Calculated properties

compound  space group  system  functional  remark  E_form [eV per atom]  experiment
TaRu8  I4/mmm, tetragonal  -  PET-MAD-S 1.6 (machine-learned potential)  -  0.0  -
TaW3C2N2  Cm, monoclinic  -  DFT (PBEsol)  -  -0.6  -
Zn3Ga3Si2TaO14  P321  -  r2SCAN+rVV10  doubtful: it includes the strain energy of another functional's geometry  -2.3  -
Pt5Cu3  Cmmm, orthorhombic  -  DFT (PBEsol)  -  -0.1  -
Mn2Ge  P-62m, hexagonal  -  r2SCAN meta-GGA  doubtful: it includes the strain energy of another functional's geometry  -0.2  -
SrAg2Al3  P6/mmm, hexagonal  -  TPSS  -  -0.3  -
Ni2N  Pbcn, orthorhombic  -  r2SCAN meta-GGA  -  0.2  -
Pd5Cu3  P63/mcm, hexagonal  -  DFT (PBEsol)  -  0.1  -
In3GaAs3Sb  Amm2, orthorhombic  -  HSE06 hybrid DFT  -  -0.3  -
In3AlP3As  P3m1, trigonal  -  DFT-LDA  -  -0.3  -
Cu6Hf2TaAs6  P-31m  -  SOGGA11  doubtful: it includes the strain energy of another functional's geometry  -0.5  -
HfAg3  Pm-3m, cubic  -  SevenNet-0 (machine-learned potential)  -  0.0  -
GeSe  P63mc, hexagonal  -  HSE06 hybrid DFT  doubtful: it includes the strain energy of another functional's geometry  0.0  GeSe (Pnma): formation enthalpy -50.3 kJ/mol (298.15 K, fluorine combustion calorimetry)
Hg4Zn3Te7  R3m, rhombohedral  43% unlike-species pairs, R3m ordering  r2SCAN meta-GGA  -  -0.3  -
NbW2S3Se3  P3m1, trigonal  -  SCAN+rVV10  doubtful: it includes the strain energy of another functional's geometry  -0.8  -
Mg4PdRh  Cmmm, orthorhombic  -  HSE06 hybrid DFT  doubtful: it includes the strain energy of another functional's geometry  -0.6  -
ScInGaAlSe6  R3, rhombohedral  -  MS1  -  -0.8  -
HfZr7C4O  R3m, rhombohedral  -  LAK  doubtful: it includes the strain energy of another functional's geometry  -1.1  -
CoNi2V2O8  Cmce  -  PBE+U  -  -1.9  -
Ni7Ga  I4/mmm, tetragonal  -  MACE-MPA-0 (machine-learned potential)  -  -0.1  -
CrFe5Zn2  I4/mmm, tetragonal  -  DFT (PBEsol)  doubtful  0.0  -
Na2LiPSe4  I-4, tetragonal  -  HSE06 hybrid DFT  -  -0.9  -
Hf5Ru3  P4/mmm, tetragonal  -  HSE06 hybrid DFT  -  -0.7  -
Co2TiCu2  R-3m, rhombohedral  -  SevenNet-0 (machine-learned potential)  -  0.1  -